4H-SiC [P6₃mc], substitutional Os on the Si site, 4H polytype, charge +1, spin 1/2, on the quasi-cubic site of Si, about Cs symmetry, nucleus: Os with 4 C at 1.95 to 1.98 Å, part of the defect and with the most spin by DD-PBE0 on HSE06 geometries (remark: transition-metal guests' couplings missed their lab check; the orbital term is left out, and may be large; the isotropic part lacks core polarization) -> axial part b of the ¹⁸⁹Os hyperfine interaction (A∥ = a_iso + 2b) -64.5 MHz
wurtzite AlN [P6₃mc], substitutional Os on the Al site, charge +2, spin 1/2, about Cs symmetry, nucleus: Os with 4 N at 1.87 to 2.01 Å, part of the defect and with the most spin by DD-PBE0 on HSE06 geometries (remark: transition-metal guests' couplings missed their lab check; the orbital term is left out, and may be large; the isotropic part lacks core polarization) -> axial part b of the ¹⁸⁹Os hyperfine interaction (A∥ = a_iso + 2b) -72.1 MHz